DFT results

| crystal | space group | system | functional | remark | result |
|---|---|---|---|---|---|
| rhombohedral CdK₂Cs₂AsP | R3m | - | MS2 | doubtful: it includes the strain energy of another functional's geometry | E_mix (ref. Cs₂K₂CdP₂ and Cs₂K₂CdAs₂, both R3̄m) 0.811 meV atom⁻¹ |
| cubic AlMn | Pm3̄m | Li at the Al position (LiAl), 1-in-16 replacement | PBEsol | - | near-Fermi-level density of states (DOS, window half-width ≈ 0.4 eV) 0.910 states/eV per atom; spin polarization near the Fermi level -72.24 %; total magnetic moment per cell 31.42 μ_B; largest atomic spin magnetic moment 2.164 μ_B |